Calculated properties

| crystal | space group | system | functional | remark | result |
|---|---|---|---|---|---|
| (110)-oriented In$_{3}$Se$_{4}$ surface | C2/m | 11.4 Å film | HSE06 | - | near-Fermi-level density of states (DOS, window half-width ≈ 0.2 eV) 0.209 states/eV per atom |
| (100)-oriented BaIrPtGa$_{2}$ surface | P4/nmm | 10.9 Å film | optB88-vdW | - | near-Fermi-level density of states (DOS, window half-width ≈ 0.2 eV) 0.474 states/eV per atom |
| (101)-oriented FeIn$_{2}$Se$_{4}$ surface | I$\bar{4}$2m | 15.4 Å film | GGA-PBEsol | - | near-Fermi-level density of states (DOS, window half-width ≈ 0.2 eV) 0.387 states/eV per atom; DOS spin polarization near E$_{F}$ -99.57 %; largest on-site spin moment 3.138 Bohr magnetons |
| (110)-oriented Heusler VNi$_{2}$Ga surface | - | 8.1 Å film | LDA | - | near-Fermi-level density of states (DOS, window half-width ≈ 0.2 eV) 1.050 states/eV per atom |
| PtPdNi$_{2}$ | - | (11-20) film, about 8 Å thick, with Zn for the outermost Pd | r²SCAN | - | near-Fermi-level density of states (DOS, window half-width ≈ 0.2 eV) 0.905 states/eV per atom; DOS spin polarization near E$_{F}$ -65.10 %; largest on-site spin moment 0.973 Bohr magnetons |
| (110)-oriented MgCo$_{3}$Al$_{2}$ surface | P4/mmm | 6.1 Å film | r²SCAN | - | near-Fermi-level density of states (DOS, window half-width ≈ 0.2 eV) 0.314 states/eV per atom; DOS spin polarization near E$_{F}$ -0.67 %; largest on-site spin moment 1.506 Bohr magnetons |
| (110)-oriented ordered In$_{0.6}$Ga$_{0.4}$Te surface | I4/mmm | 12.1 Å film | HSE12 | - | near-Fermi-level density of states (DOS, window half-width ≈ 0.2 eV) 0.313 states/eV per atom |
| (110)-oriented Y$_{4}$PtIn$_{3}$ surface | P4/mmm | 12.5 Å film | vdW-DF3-opt2 | - | near-Fermi-level density of states (DOS, window half-width ≈ 0.2 eV) 0.759 states/eV per atom |
| (10$\bar{1}$0)-oriented ordered TaW$_{4.5}$Mo$_{0.5}$ surface | P$\bar{3}$m1 | 3.9 Å film | HSE06 | - | near-Fermi-level density of states (DOS, window half-width ≈ 0.2 eV) 0.552 states/eV per atom |
| Hf5Fe4Pd | P4/mmm | (101) surface, 9.1 Å film | GGA-PBEsol | - | near-Fermi-level density of states (DOS, window half-width ≈ 0.2 eV) 0.820 states/eV per atom |
| WAg | Cmme | (110) surface, 10.3 Å film | WC | - | near-Fermi-level density of states (DOS, window half-width ≈ 0.2 eV) 0.590 states/eV per atom |
| LaRhGe | I4$_{1}$md | - | BEEF-vdW | - | near-Fermi-level density of states (DOS, window half-width ≈ 0.2 eV) 0.611 states/eV per atom |
| (001)-oriented ScPd$_{4}$As$_{2}$ surface | P4$_{2}$/mnm | 4.0 Å film | GGA-PBEsol | - | near-Fermi-level density of states (DOS, window half-width ≈ 0.2 eV) 0.878 states/eV per atom |
| (001)-oriented Y$_{2}$CoAl$_{4}$Ge$_{2}$ surface | I4/mmm | 9.7 Å film | vdW-DF-C09 | - | near-Fermi-level density of states (DOS, window half-width ≈ 0.2 eV) 0.636 states/eV per atom |
| (110)-oriented ordered Mg$_{0.8}$Zn$_{0.2}$In surface | P4/mmm | 6.7 Å film | GGA-PBEsol | doubtful | near-Fermi-level density of states (DOS, window half-width ≈ 0.2 eV) 0.485 states/eV per atom |
| (100)-oriented ZrIrAs surface | Imm2 | 6.2 Å film | r2SCAN+rVV10 | - | near-Fermi-level density of states (DOS, window half-width ≈ 0.2 eV) 0.426 states/eV per atom |
| (100)-oriented MgCoGe surface | P4/nmm | 13.4 Å film | r2SCAN+rVV10 | - | near-Fermi-level density of states (DOS, window half-width ≈ 0.2 eV) 0.720 states/eV per atom |
| (10$\bar{1}$0)-oriented Y$_{3}$PdAl$_{3}$Si$_{2}$ surface | P$\bar{6}$2m | 5.9 Å film | LDA | - | near-Fermi-level density of states (DOS, window half-width ≈ 0.2 eV) 0.385 states/eV per atom |
| HfIrGe | P6$_{3}$mc | - | MS-B86bl | - | near-Fermi-level density of states (DOS, window half-width ≈ 0.2 eV) 0.588 states/eV per atom |
| LaPdSi | P6$_{3}$/mmc | - | MS-PBEl | - | near-Fermi-level density of states (DOS, window half-width ≈ 0.2 eV) 0.807 states/eV per atom |
| TiGa2 | - | (001) film, about 12 Å thick, with Al for the outermost Ga | GGA-PBEsol | - | near-Fermi-level density of states (DOS, window half-width ≈ 0.2 eV) 0.421 states/eV per atom |
| (001)-oriented CoPd$_{2}$ surface | I4/mmm | 16.6 Å film | SOGGA | - | near-Fermi-level density of states (DOS, window half-width ≈ 0.2 eV) 1.087 states/eV per atom; DOS spin polarization near E$_{F}$ -67.17 %; largest on-site spin moment 2.068 Bohr magnetons |
| CaAu$_{4}$Ag$_{2}$ | I4/mmm | - | HSE06 | - | near-Fermi-level density of states (DOS, window half-width ≈ 0.2 eV) 0.263 states/eV per atom |
| TaRuCo$_{2}$ | I4/mmm | - | r²SCAN | - | near-Fermi-level density of states (DOS, window half-width ≈ 0.2 eV) 0.706 states/eV per atom; average Fermi velocity 3.375 10⁵ m/s; G$_{VRH}$ 142.2 GPa; E$_{Hill}$ 364.0 GPa; elastic constant C$_{11}$ 396.7 GPa; elastic constant C$_{12}$ 257.8 GPa |
| (111)-oriented Ti$_{6}$CSb$_{2}$ surface | Fm$\bar{3}$m | 19.1 Å film | HSE06 | - | near-Fermi-level density of states (DOS, window half-width ≈ 0.2 eV) 0.612 states/eV per atom |
| WPt12 | Im-3 | (001) surface, 3.7 Å film | HSE06 | - | near-Fermi-level density of states (DOS, window half-width ≈ 0.2 eV) 0.901 states/eV per atom |
| La$_{5}$Ag$_{4}$Al | P4/mmm | - | r²SCAN | - | near-Fermi-level density of states (DOS, window half-width ≈ 0.2 eV) 0.834 states/eV per atom |
| CaV$_{2}$Ga$_{4}$ | I4/mmm | - | r²SCAN | - | near-Fermi-level density of states (DOS, window half-width ≈ 0.2 eV) 0.584 states/eV per atom |
| (110)-oriented AgInBi surface | F$\bar{4}$3m | 12.0 Å film | HSE06 | doubtful | near-Fermi-level density of states (DOS, window half-width ≈ 0.2 eV) 0.465 states/eV per atom |
| (100)-oriented FeIr$_{2}$Rh surface | I4/mmm | 7.6 Å film | r2SCAN+rVV10 | - | near-Fermi-level density of states (DOS, window half-width ≈ 0.2 eV) 0.948 states/eV per atom; DOS spin polarization near E$_{F}$ -9.89 %; largest on-site spin moment 3.370 Bohr magnetons |
| InAlAsSb | Pmmn | (100) surface, 17.5 Å film | HSE06 | doubtful | near-Fermi-level density of states (DOS, window half-width ≈ 0.2 eV) 0.306 states/eV per atom |
| (11$\bar{2}$0)-oriented Hf$_{3}$VAl$_{2}$C$_{2}$ surface | P3m1 | 6.3 Å film | HSE06 | - | near-Fermi-level density of states (DOS, window half-width ≈ 0.2 eV) 0.414 states/eV per atom |